When triclinic Cd2ORb2Se2 (P-1) is calculated with HSE, the cell volume per atom is 27.7 A^3/atom. We ran PET-MAD-S 1.6 (machine-learned potential) on SrAl2S4 (Cccm) and found that its Hill-averaged shear modulus G_H is 24.98 GPa, its isotropic Young's modulus in the Voigt–Reuss–Hill (VRH) scheme is 62.19 GPa, its isotropic Poisson ratio (VRH) is 0.245, its longitudinal sound velocity v_l (polycrystalline) is 5.229 km s⁻¹, its transverse elastic wave velocity in the polycrystal is 3.040 km s⁻¹ and its Debye temperature from elastic wave velocities is 349.7 K. When the (11-20) surface plane of trigonal CuIr4RuW2 (P3m1) (6.8 Å slab) is calculated with GGA-PBEsol, the vacuum work function is 4.66 eV. When orthorhombic CoFe4Mn2Ni4Pd (Pmm2) is calculated with HSE03, the computed energy band gap is 0.00 eV. When a neutral Al vacancy (site 4 of 6) in Re4Al11 (P-1) (30-atom cell, Re-rich) is calculated with GGA-PBEsol, the E_form is 2.13 eV. When Cu4Bi4Hf2O8Se3S (Amm2) is calculated with SevenNet-l3i5 (machine-learned potential), the highest Γ-point phonon frequency of the simulation cell is 594.6 cm⁻¹. When orthorhombic Ag4LiPdPt10 (Cmmm) is calculated with OFR2 (remark: doubtful: it includes the strain energy of another functional's geometry), the formation energy from the elements is -0.10 eV atom⁻¹. When Se substituting for I in a sheet of RhClI2 (1 in 16) is calculated with GGA-PBEsol (remark: doubtful), the computed maximum bandgap in the neighbourhood of the Fermi energy is 0.652 eV. We ran GGA-PBEsol on the (111) surface plane of cubic In3Sn (Pm-3m) (10.8 Å slab) and found that its vacuum work function is 3.91 eV. When a neutral Te-on-Cr antisite in SnCr2Te4 (I41/amd) (28-atom cell, from the pure elements) is calculated with r²SCAN, the E_form is 1.80 eV. When an In-on-Al substitution (site 4 of 6) in monoclinic Al6GaP6Sb (Cm) (site fraction 1/18) is calculated with SevenNet-0 (machine-learned potential), the substitution energy is 0.65 eV. We ran PBEsol+DMFT on neutral antisite Au on the Ni sublattice (next to 1 Au, 7 In and 3 Ni) in trigonal AuIn2NiPd (P3m1) (periodic cell with 30 atoms) and found that its largest lasting magnetic moment of any d shell in the paramagnetic regime is 0.071 Bohr magnetons and its largest instantaneous d-shell magnetic moment is 0.963 Bohr magnetons. When the (100) surface of Mg4PdAl (I422) (10.1 Å film) is calculated with HSE, the computed energy band gap is 0.00 eV. When orthorhombic CS3Sc4 (Cmmm) is calculated with r²SCAN, the cell volume per atom is 16.5 A^3/atom. We ran GGA-PBEsol on a freestanding sheet of hafnium trisulfide (HfS3) and found that its E_vac − E_VBM is 5.88 eV. We ran SevenNet-0 (machine-learned potential) on a neutral vacant O site (2-fold site) in monoclinic BiHf2NaO6 (C2/m) (30 atoms per supercell, pure elements as reference) and found that its E_form is 4.84 eV. When cubic AsCoNi (F-43m) is calculated with GGA-PBEsol (remark: without LO-TO splitting), the highest optical phonon frequency at Γ is 287 cm⁻¹. When the (10-10) surface of BaCu2In (P63/mmc) (7.8 Å film) is calculated with DFT-LDA (remark: doubtful), the electronic density of states near the Fermi level (within about 0.2 eV) is 0.511 states/eV per atom. We ran r2SCAN+SOC on a neutral N interstitial defect in rhombohedral BaGeRhSr (R3m) (28 atoms per supercell, pure elements as reference) (remark: doubtful: it includes the strain energy of another functional's geometry) and found that its E_form is 0.24 eV. We ran rev-vdW-DF2 on a (100) thin film of Pd2Zn2Zr (film thickness ~11 Å, plane indexed on the ordered lattice, Au replacing the outermost Pd atoms) and found that its vacuum work function is 4.80 eV. We ran GGA-PBEsol on the (11-20) surface plane of rhombohedral Ca2Si2SrZn2 (R-3m) (4.2 Å slab) and found that its computed energy band gap is 0.00 eV. When Cd substituting for Au (site 1 of 3) in Au5Cu3 (Cmmm) (1 in 20) is calculated with HSE, the electronic density of states near the Fermi level (within about 0.4 eV) is 0.223 states/eV per atom. We ran HSE on neutral antisite Ni on the Al sublattice (10-fold site) in monoclinic Al8MgNi4 (C2/m) (periodic cell with 26 atoms) and found that its electronic density of states near the Fermi level (within about 0.4 eV) is 0.279 states/eV per atom. We ran r²SCAN on neutral antisite Ge on the Se sublattice (site 1 of 4) in monoclinic GeKLaSe4 (P21) (periodic cell with 28 atoms) and found that its computed maximum bandgap in the neighbourhood of the Fermi energy is 0.948 eV and its computed HOMO-LUMO energy gap ΔE_HL is 0.948 eV. When the (0001) surface plane of hexagonal uranium sesquinitride (17.0 Å slab) is calculated with GGA-PBEsol, the electronic density of states near the Fermi level (within about 0.2 eV) is 1.062 states/eV per atom, the spin polarization near E_F is 79.55 % and the largest local magnetic moment (spin contribution) is 1.149 Bohr magnetons. When Ru2CoNiAl4 (P4/mmm) is calculated with WC, the electronic density of states near the Fermi level (within about 0.4 eV) is 0.311 states/eV per atom. When a neutral Ga self-interstitial in hexagonal Fe2Ga9La (P6/mmm) (periodic cell with 24 atoms) is calculated with HSE, the electronic density of states near the Fermi level (within about 0.4 eV) is 0.184 states/eV per atom. When a freestanding sheet of triclinic FMnS5 (P1) (layer count 1) is calculated with HSE (remark: doubtful), the vacuum work function is 5.85 eV. We ran r2SCAN+rVV10 on Se substituting for Cl (2-fold site) in CsSrCl3 (P4/mbm) (1 in 18) and found that its substitution energy is 3.38 eV. We ran B1WC on a neutral vacant Mg site in tetragonal Al2MgSe4 (P-42m) (periodic cell with 28 atoms) (remark: doubtful) and found that its computed maximum bandgap in the neighbourhood of the Fermi energy is 1.410 eV. When CoPt2Ni2 (I4mm) is calculated with GGA-PBEsol, the electronic density of states near the Fermi level (within about 0.4 eV) is 1.346 states/eV per atom, the spin polarization near E_F is -44.93 % and the largest local magnetic moment (spin contribution) is 1.864 Bohr magnetons. We ran MGGAC on the (010) surface plane of orthorhombic C5Hf3NbV (Imm2) (4.5 Å slab) and found that its vacuum work function is 3.08 eV.